Formula & System & Method & Mo off-site displacement Δr [angstrom] \\
\hline
wurtzite InN & Mo$_{\mathrm{In}}$, q = +3 & DFT-r2SCAN & 0.01 \\